Simulation summary

We ran HSE06+D3(BJ) on a Te-for-Se substitution (3-fold site) in Bi₁₀Se₃ (#166) (site fraction 1/12) and found that its theoretical HOMO-LUMO energy gap ΔE_HL is 0.000 eV. We ran HISS on a Bi-for-S substitution (site 2 of 3) in germanium disulfide (GeS₂) (#43) (site fraction 1/24) and found that its theoretical HOMO-LUMO energy gap ΔE_HL is 1.661 eV, its M_tot per cell is 1 μ_B and its largest local spin magnetic moment μ_spin is 0.362 μ_B. When Ge substituting for Al (site 3 of 4) in GaAl2N2P (P1) (1 in 8) is calculated with WC, the theoretical HOMO-LUMO energy gap ΔE_HL is 0.000 eV. When a Bi-for-Se substitution in Na₃NbS₂Se₂ (#42) (site fraction 1/8) is calculated with HSE06 hybrid DFT, the theoretical HOMO-LUMO energy gap ΔE_HL is 0.758 eV, the M_tot per cell is 1 μ_B and the largest local spin magnetic moment μ_spin is 0.364 μ_B. When a Pd-for-Si substitution in magnesium orthosilicate (Mg₂SiO₄) (#164) (site fraction 1/6) is calculated with HSE06 hybrid DFT, the theoretical HOMO-LUMO energy gap ΔE_HL is 3.379 eV. We ran DD-RSH-CAM on a C-for-N substitution (site 1 of 9) in BiN₉ (#2) (site fraction 1/36) and found that its theoretical HOMO-LUMO energy gap ΔE_HL is 2.694 eV, its M_tot per cell is 1 μ_B and its largest local spin magnetic moment μ_spin is 0.286 μ_B. We ran N12 on an Al-for-Hg substitution (site 1 of 5) in Hg₅Mg₂Te₇ (#8) (site fraction 1/15) and found that its theoretical HOMO-LUMO energy gap ΔE_HL is 0.000 eV. When a Hg-for-Li substitution in CrLiO₄Rb (#173) (site fraction 1/6) is calculated with GW (G0W0@HSE06), the theoretical HOMO-LUMO energy gap ΔE_HL is 2.626 eV. We ran AM05 on a Pb-for-In substitution (site 3 of 3) in AlInPSb (#25) (site fraction 1/6) and found that its theoretical HOMO-LUMO energy gap ΔE_HL is 0.000 eV. We ran HSE03 on a sheet of CoITe and found that its theoretical HOMO-LUMO energy gap ΔE_HL is 0.000 eV. We ran r²SCAN+rVV10 on a neutral Te vacancy (next to 3 Mo) in WMo3S2Te6 (Imm2) (24-atom cell) (remark: doubtful: the moment doesn't fit the electron count, so bands are partly filled on this k-mesh) and found that its theoretical HOMO-LUMO energy gap ΔE_HL is 0.000 eV. We ran r2SCAN meta-GGA on a Ti-for-Sc substitution (site 3 of 5) in GaInN₇Sc₅ (#160) (20% Ti doping) and found that its theoretical HOMO-LUMO energy gap ΔE_HL is 0.000 eV.